DFT-r2SCAN run on rhombohedral Sc2GaAlO6 (R3), neutral Sc vacancy defect (VSc) (site 2 of 2), 40-atom supercell finished: average outward displacement of the defect's nearest neighbors = 0.149 Å, largest displacement of a host atom = 0.202 Å
GFN1-xTB (tight binding) run on monoclinic Ga3Al3As5P (Cm) finished: volume per atom = 23 Å3/atom
DFT-PBEsol run on orthorhombic ordered Hf0.5Ti0.5Si2 (Amm2), neutral Ti antisite on the Si site (TiSi) (site 4 of 4), 30-atom cell, μi = μi(pure element) finished: E_form = 1.3 eV
r2SCAN+D3(BJ) run on 2H-gallium(III) phosphide (10-10) surface, film 10.0 angstroms in thickness finished: valence band maximum below the vacuum level = 5.5 eV; vs expt.: GaP (F-43m): ionisation energy = 6.01 eV
MACE-MPA-0 (machine-learned potential) run on PbSnSSe (R3m), neutral Sn-on-Se antisite, 28-atom cell, from the pure elements finished: E_form = 1.9 eV
DFT-PBE run on tetragonal TiGaAl (I41md) finished: density of states within about 0.4 eV of the Fermi energy = 0.421 states/eV per atom
DFT-PBEsol run on cubic manganese(II) telluride (MnTe) (Fm-3m), (1 1 0)-oriented surface, film 7.9 angstroms in thickness (remark: not the ground state) finished: magnetic moment = 2.3 μ_B/atom
DFT-PBEsol run on rutile cobalt difluoride, biaxially strained by -1.6% in the (001) plane finished: a = 4.542 Å, unit-cell edge length c = 3.237 Å; vs expt.: unstrained CoF2 (rutile, P42/mnm): a = 4.69, c = 3.19 Å